Simulation summary

We ran PBE0-D3(BJ)/SMD//B3LYP-D4 on the aqueous cleavage of the Si-Ge bond of Si(OH)-Ge at a corner of a ten-atom cage cut from silicon and capped with H, as on a (111) face, with Si elsewhere (a cluster model of SiGe) by HF (3 further explicit waters, etchant at 1 mol/L, associative path) (remark: this method missed its lab check; the change with temperature is unreliable; rough, as its top isn't a saddle; ωB97M-V's barriers for Ge and SiGe are far above those from measured etch rates) and found that its log10 of the pseudo-first-order Eyring rate constant per bond in s⁻¹ at 80 °C and 1 mol/L etchant is 1.0. When the aqueous oxidation of the Ga-As bond of Ga(OH)2(H2O)-AsH2 (a cluster model of GaAs) by Cl2 (3 further explicit waters, etchant at 1 mol/L, multistep oxidation) is calculated with ωB97M-V/C-PCM//B3LYP-D4 (remark: this method missed its lab check; the change with temperature is unreliable; rough, as its top isn't a saddle; the metal has fewer neighbors than in many solids, so may react far more easily than its film; the metal may hold too few waters; ωB97M-V's barriers on metals are below measured ones), the log10 of the pseudo-first-order Eyring rate constant per bond in s⁻¹ at 80 °C and 1 mol/L etchant is 11.1. We ran DLPNO-CCSD(T)/CBS//B3LYP-D4 plus ωB97M-V/SMD solvation on the Si–Si bond-breaking reaction between HF and the silicon model molecule SiH₃-SiH₃ in H2O solution (2 additional explicit water molecules, 1 M etchant, associative mechanism) (remark: this method missed its lab check; the change with temperature is unreliable) and found that its log10 of the pseudo-first-order Eyring rate constant per bond in s⁻¹ at 80 °C and 1 mol/L etchant is -7.9. When the Si-Si bond oxidation of SiH₃-SiH₃ (silicon cluster model) by H₂O₂ in aqueous solution (cluster-continuum, 1 added explicit waters, etchant at 1 M, single-step oxidative path) is calculated with DLPNO-CCSD(T)/CBS//B3LYP-D4 plus ωB97M-V/SMD solvation (remark: this method missed its lab check; the change with temperature is unreliable), the log10 of the pseudo-first-order Eyring rate constant per bond in s⁻¹ at 80 °C and 1 mol/L etchant is -9.9. When the wet-etch step in which aqueous HF₂⁻ breaks the Ga-O bond of the Ga₂O₃ cluster model GaF₂(H₂O)-OGa(OH)₂(H₂O) (3 added explicit waters, c(etchant) = 1 mol/L, via initial addition of the new group to the metal) is calculated with PBE0-D3(BJ)/SMD//B3LYP-D4 (remark: this method missed its lab check; the change with temperature is unreliable; the metal has fewer neighbors than in many solids, so may react far more easily than its film; the metal may hold too few waters; ωB97M-V's barriers on metals are below measured ones; forms with a further bridge, which can be much lower, were left out), the log10 of the pseudo-first-order Eyring rate constant per bond in s⁻¹ at 80 °C and 1 mol/L etchant is 9.3. When aqueous Si-Ge scission with HF as the etching species (Si(GeH₃)(OH)₂-GeH₃ cluster for SiGe) (4 additional explicit water molecules, 1 M etchant, associative mechanism) is calculated with LC-ωPBE-D3(BJ)/SMD//B3LYP-D4 (remark: this method missed its lab check; the change with temperature is unreliable; ωB97M-V's barriers for Ge and SiGe are far above those from measured etch rates), the log10 of the pseudo-first-order Eyring rate constant per bond in s⁻¹ at 80 °C and 1 mol/L etchant is 1.0. When OH⁻ cleavage of Si-O in Si(CH₂CH₂CF₃)(OH)₂-OSiH₃(aq), a cluster model of a low-κ film or a silane monolayer (3 additional explicit water molecules, 1 M etchant, associative mechanism) is calculated with ωB97M-V/C-PCM//B3LYP-D4 (remark: this method missed its lab check; the change with temperature is unreliable), the log10 of the pseudo-first-order Eyring rate constant per bond in s⁻¹ at 80 °C and 1 mol/L etchant is 5.2. We ran r²SCAN-D4/SMD//B3LYP-D4 on the reaction of the In₂O₃ model cluster In(OH)₂(H₂O)-OIn(OH)₂(H₂O) with HF₂⁻ and NH₄⁺ in water that breaks the In–O bond (1 M pre-complexed etchant, +3 explicit H2O, new metal-ligand bond forms first) (remark: this method missed its lab check; the change with temperature is unreliable; the metal has fewer neighbors than in many solids, so may react far more easily than its film; the metal may hold too few waters; ωB97M-V's barriers on metals are below measured ones; forms with a further bridge, which can be much lower, were left out) and found that its log10 k (Eyring, per bond, k in s⁻¹, 80 °C, 1 M preassociated etchant) is 4.5. When the aqueous cleavage of the Si-O bond of SiF-O at a corner of the cube Si8O12, whose other corners bear H (a cluster model of SiO2) by HF2⁻ (3 further explicit waters, etchant at 1 mol/L, associative path) is calculated with r²SCAN-D4/SMD//B3LYP-D4 (remark: this method missed its lab check; the change with temperature is unreliable), the log10 of the pseudo-first-order Eyring rate constant per bond in s⁻¹ at 80 °C and 1 mol/L etchant is 5.1. When the wet-etch step in which NH₂O⁻(aq) cleaves the Si-Si bond of SiH₃-SiH₃ (cluster model of Si) (3 additional explicit water molecules, 1 M etchant, associative mechanism) is calculated with DLPNO-CCSD(T)/CBS//B3LYP-D4 plus ωB97M-V/SMD solvation (remark: this method missed its lab check; the change with temperature is unreliable), the log10 of the pseudo-first-order Eyring rate constant per bond in s⁻¹ at 80 °C and 1 mol/L etchant is 4.4. When the NH₃-aided aqueous reaction of water with the SiGe model cluster Si(OH)₃-GeH₃ that breaks the Si–Ge bond (3 additional explicit water molecules, 1 M etchant, associative mechanism) is calculated with ωB97M-V/C-PCM//B3LYP-D4 (remark: this method missed its lab check; the change with temperature is unreliable; ωB97M-V's barriers for Ge and SiGe are far above those from measured etch rates), the log10 of the pseudo-first-order Eyring rate constant per bond in s⁻¹ at 80 °C and 1 mol/L etchant is 2.5. When the aqueous cleavage of the Si-Si bond of Si(OH)3-SiH(SiH3)2 (a cluster model of silicon) by OH⁻ (3 further explicit waters, etchant at 1 mol/L, associative path) is calculated with PBE0-D3(BJ)/SMD//B3LYP-D4 (remark: this method missed its lab check; the change with temperature is unreliable), the log10 of the pseudo-first-order Eyring rate constant per bond in s⁻¹ at 80 °C and 1 mol/L etchant is 3.8. We ran r²SCAN-D4/SMD//B3LYP-D4 on the aqueous cleavage of the In-N bond of In(OH)2(H2O)-NH2 (a cluster model of InN) by acid hydrolysis with H3O⁺ (3 further explicit waters, etchant at 1 mol/L, hydrolysis) (remark: this method missed its lab check; the change with temperature is unreliable; the metal has fewer neighbors than in many solids, so may react far more easily than its film; the metal may hold too few waters; ωB97M-V's barriers on metals are below measured ones) and found that its log10 of the pseudo-first-order Eyring rate constant per bond in s⁻¹ at 80 °C and 1 mol/L etchant is 4.3 and its log10 of the pseudo-first-order Eyring rate constant per bond in s⁻¹ at 160 °C and 1 mol/L etchant is 5.9. When aqueous Ga-P scission with H₃PO₄ as the etching species (Ga(OH)₂(H₂O)-PH₂ cluster for GaP) (no added explicit water, 1 mol L⁻¹ etchant, pathway initiated by coordination of the incoming group at the metal) is calculated with ωB97M-V/C-PCM//B3LYP-D4 (remark: this method missed its lab check; the change with temperature is unreliable; the metal has fewer neighbors than in many solids, so may react far more easily than its film; the metal may hold too few waters; ωB97M-V's barriers on metals are below measured ones), the log10 of the pseudo-first-order Eyring rate constant per bond in s⁻¹ at 80 °C and 1 mol/L etchant is 4.5 and the log10 of the pseudo-first-order Eyring rate constant per bond in s⁻¹ at 160 °C and 1 mol/L etchant is 6.1. When the aqueous oxidation of the Ge-Ge bond of GeH(GeH3)(SiH3)-GeH3 (a cluster model of SiGe) by peracetic acid (3 further explicit waters, etchant at 1 mol/L, one-step oxidation) is calculated with r²SCAN-D4/SMD//B3LYP-D4 (remark: this method missed its lab check; B3LYP-D4 and ωB97M-V disagree, so the saddle may be misplaced; ωB97M-V's barriers for Ge and SiGe are far above those from measured etch rates), the log10 of the pseudo-first-order Eyring rate constant per bond in s⁻¹ at 25 °C and 1 mol/L etchant is -3.3. We ran LC-ωPBE-D3(BJ)/SMD//B3LYP-D4 on the aqueous Si(OSiH₃)₂(NH₂)-OSiH₃ + H₃PO₄ reaction (Si–O cleavage, silicon oxynitride cluster model) (3 additional explicit water molecules, 1 M etchant, associative mechanism) (remark: this method missed its lab check; probably overstates the barrier, as another protonated group would leave first; rough, as its top isn't a saddle) and found that its log10 of the pseudo-first-order Eyring rate constant per bond in s⁻¹ at 25 °C and 1 mol/L etchant is 4.0. We ran r²SCAN-D4/SMD//B3LYP-D4 on the reaction of H₃PO₄(aq) with the low-k SiOCH model cluster Si(CH₃)(OH)₂-OSiH₃ that cleaves the Si–O bond (6 additional explicit water molecules, 1 M etchant, associative mechanism) (remark: this method missed its lab check; the change with temperature is unreliable) and found that its log10 of the pseudo-first-order Eyring rate constant per bond in s⁻¹ at 80 °C and 1 mol/L etchant is 1.1 and its log10 of the pseudo-first-order Eyring rate constant per bond in s⁻¹ at 160 °C and 1 mol/L etchant is 1.4. We ran r²SCAN-D4/SMD//B3LYP-D4 on the aqueous cleavage of the Ga-N bond of GaCl2(H2O)-NHGa(OH)2(H2O) (a cluster model of GaN) by HF2⁻ (3 further explicit waters, etchant at 1 mol/L, a path on which the metal first binds the new group) (remark: this method missed its lab check; the change with temperature is unreliable; the metal has fewer neighbors than in many solids, so may react far more easily than its film; the metal may hold too few waters; ωB97M-V's barriers on metals are below measured ones; forms with a further bridge, which can be much lower, were left out) and found that its log10 of the pseudo-first-order Eyring rate constant per bond in s⁻¹ at 80 °C and 1 mol/L etchant is 4.8. We ran r²SCAN-D4/SMD//B3LYP-D4 on the attack of HF₂⁻ on Si(OH)₃-OHf(OH)₃ (a cluster representing hafnium silicate) that breaks the Si–O bond in water (3 additional explicit water molecules, 1 M etchant, associative mechanism) (remark: this method missed its lab check; the metal has fewer neighbors than in many solids, so may react far more easily than its film; the metal may hold too few waters; forms with a further bridge, which can be much lower, were left out) and found that its log10 of the pseudo-first-order Eyring rate constant per bond in s⁻¹ at 25 °C and 1 mol/L etchant is 2.1. When water-induced Si–Ge bond scission in aqueous Si(GeH₃)(SiH₃)(OH)-GeH₃ (a molecular model of SiGe) (in neat water with 3 additional explicit waters, direct route without adduct formation) is calculated with LC-ωPBE-D3(BJ)/SMD//B3LYP-D4 (remark: this method missed its lab check; the change with temperature is unreliable; ωB97M-V's barriers for Ge and SiGe are far above those from measured etch rates), the log10 of the per-bond transition state theory rate in s⁻¹ at 80 °C in pure H2O is -3.4 and the log10 of the per-bond transition state theory rate in s⁻¹ at 160 °C in pure H2O is -2.0. When the GeH(GeH₃)₂–OH + H₃PO₄ reaction in water (Ge–O cleavage, cluster model of Ge) (3 additional explicit water molecules, 1 M etchant, associative mechanism) is calculated with LC-ωPBE-D3(BJ)/SMD//B3LYP-D4 (remark: this method missed its lab check; rough, as its top isn't a saddle), the log10 of the pseudo-first-order Eyring rate constant per bond in s⁻¹ at 25 °C and 1 mol/L etchant is 4.4. When the aqueous cleavage of the Zn-O bond of Zn(OH)(H2O)2-OZn(OH)(H2O)2 (a cluster model of an oxide of In, Ga, Zn or Sn, such as IGZO or ITO) by two HF (1 M pre-complexed etchant, +3 explicit H2O, new metal-ligand bond forms first) is calculated with ωB97M-V/C-PCM//B3LYP-D4 (remark: this method missed its lab check; the change with temperature is unreliable; the metal has fewer neighbors than in many solids, so may react far more easily than its film; the metal may hold too few waters; ωB97M-V's barriers on metals are below measured ones; forms with a further bridge, which can be much lower, were left out), the log10 k (Eyring, per bond, k in s⁻¹, 80 °C, 1 M preassociated etchant) is 5.5. When the reaction SiH(SiH₃)₂-SiH₃ + H2O (Si-Si cleavage, aqueous, Si cluster model) (1 extra explicit H2O, pure water with no added etchant, direct, adduct-free) is calculated with DLPNO-CCSD(T)/CBS//B3LYP-D4 plus ωB97M-V/SMD solvation (remark: this method missed its lab check; the change with temperature is unreliable; a structure keeps a stray imaginary mode), the log10 of the per-bond transition state theory rate in s⁻¹ at 80 °C in pure H2O is -14.6 and the log10 of the per-bond transition state theory rate in s⁻¹ at 160 °C in pure H2O is -10.7. We ran ωB97M-V/SMD//B3LYP-D4 on the rupture of the Sn–N linkage of Sn(OH)₃-NHSn(OH)₃, a molecular model of the oxidised tin nitride surface, by the F⁻ anion in aqueous medium (3 added explicit waters, c(etchant) = 1 mol/L, via initial addition of the new group to the metal) (remark: this method missed its lab check; the metal has fewer neighbors than in many solids, so may react far more easily than its film; the metal may hold too few waters; ωB97M-V's barriers on metals are below measured ones; forms with a further bridge, which can be much lower, were left out) and found that its log10 of the pseudo-first-order Eyring rate constant per bond in s⁻¹ at 25 °C and 1 mol/L etchant is 1.3. We ran r²SCAN-D4/SMD//B3LYP-D4 on Si–O bond cleavage by aqueous F⁻ in the low-k organosilicate cluster model Si(CH₃)(OH)₂-OSiH₃ (no added explicit waters, c(etchant) = 1 mol dm⁻³, via an associative pathway) (remark: this method missed its lab check; the change with temperature is unreliable; with so few waters the barrier may be far off) and found that its log10 of the pseudo-first-order Eyring rate constant per bond in s⁻¹ at 80 °C and 1 mol/L etchant is 7.5. When the aqueous cleavage of the Si-C bond of Si(OH)3-CH3 (a cluster model of a low-k organosilicate) by HF (1 further explicit water, etchant at 1 mol/L, associative path) is calculated with PBE0-D3(BJ)/SMD//B3LYP-D4 (remark: this method missed its lab check; the change with temperature is unreliable), the log10 of the pseudo-first-order Eyring rate constant per bond in s⁻¹ at 80 °C and 1 mol/L etchant is -13.5. When the splitting of the Si–F bond in Si(SiH₃)₃–F (a cluster mimicking Si after halogen-based etching) by molecular water under aqueous conditions (+2 explicit H2O, pure H2O, associative) is calculated with ωB97M-V/C-PCM//B3LYP-D4 (remark: this method missed its lab check; the change with temperature is unreliable), the log10 of the per-bond transition state theory rate in s⁻¹ at 80 °C in pure H2O is -2.1 and the log10 of the per-bond transition state theory rate in s⁻¹ at 160 °C in pure H2O is -1.1. When the aqueous cleavage of the Al-N bond of Al(OH)2(H2O)-NHAl(OH)2(H2O) (a cluster model of AlN) by NH2OH (by its O) (3 added explicit waters, c(etchant) = 1 mol/L, via initial addition of the new group to the metal) is calculated with LC-ωPBE-D3(BJ)/SMD//B3LYP-D4 (remark: this method missed its lab check; the metal has fewer neighbors than in many solids, so may react far more easily than its film; the metal may hold too few waters; ωB97M-V's barriers on metals are below measured ones; forms with a further bridge, which can be much lower, were left out), the log10 of the pseudo-first-order Eyring rate constant per bond in s⁻¹ at 25 °C and 1 mol/L etchant is 1.0. We ran PBE0-D3(BJ)/SMD//B3LYP-D4 on the aqueous cleavage of the Ge-O bond of Ge(SiH3)3-OH (a cluster model of SiGe) by HCl (3 further explicit waters, etchant at 1 mol/L, its parts already together, associative path) (remark: this method missed its lab check; the change with temperature is unreliable) and found that its log10 k (Eyring, per bond, k in s⁻¹, 80 °C, 1 M preassociated etchant) is 7.2. We ran r²SCAN-D4/SMD//B3LYP-D4 on the aqueous cleavage of the Si-Cl bond of Si(SiH3)3-Cl (a cluster model of silicon after a halogen's etch) by acid hydrolysis with H3O⁺ (4 further explicit waters, etchant at 1 mol/L, associative path) (remark: this method missed its lab check; the change with temperature is unreliable; probably too high, as the hydronium must stay beside the bond) and found that its log10 of the pseudo-first-order Eyring rate constant per bond in s⁻¹ at 80 °C and 1 mol/L etchant is 3.9 and its log10 of the pseudo-first-order Eyring rate constant per bond in s⁻¹ at 160 °C and 1 mol/L etchant is 3.6. We ran PBE0-D3(BJ)/SMD//B3LYP-D4 on the aqueous-phase water attack that breaks the Si-O bond of the Si oxynitride model cluster Si(OH)₃-OSi(NH₂)₃ (+3 explicit H2O, pure H2O, associative) (remark: this method missed its lab check; the change with temperature is unreliable) and found that its log10 of the per-bond transition state theory rate in s⁻¹ at 80 °C in pure H2O is 1.2 and its log10 of the per-bond transition state theory rate in s⁻¹ at 160 °C in pure H2O is 1.5. We ran PBE0-D3(BJ)/SMD//B3LYP-D4 on the wet-chemical oxidation by aqueous H₂SO₅ of the Si-Si bond of Si(OH)₂-Si on a Si(100)-like edge of a 10-atom Si cage cluster passivated with H (stepwise oxidation mechanism, with 3 additional explicit waters, etchant as a preformed complex at 1 M) (remark: this method missed its lab check; the change with temperature is unreliable) and found that its log10 k (Eyring, per bond, k in s⁻¹, 80 °C, 1 M preassociated etchant) is 0.6 and its log10 k (Eyring, per bond, k in s⁻¹, 130 °C, 1 M preassociated etchant) is 0.7.